In the lab, Ru on Si shows a Schottky barrier for electrons of 0.76 eV (300 K, n-type; average where reported values spread). r²SCAN with HSE06 band edges predicts that Ru on Si(001) has an n-SBH of 0.577 eV and a p-SBH of 0.542 eV.
DFT-r2SCAN predicts that the SiGe(110)/ScSi interface has an interfacial energy of 0.984 J/m^2.
r²SCAN+rVV10 with HSE06 band edges gives P63/mmc BN(0001) on Fm-3m PbSe(100), fit 4 a valence band offset Ev(BN) − Ev(PbSe) of -2.67 eV and a conduction band offset Ec(BN) − Ec(PbSe) of 2.53 eV.
r²SCAN+rVV10 predicts that ML PtTe₂ supported on Ag(110) has an unrelaxed work of adhesion of 0.961 J/m^2, an interlayer spacing at the contact of 2.50 angstrom, a contact work function of 4.18 eV and a ΔE_vac on adding the sheet of 0.314 eV.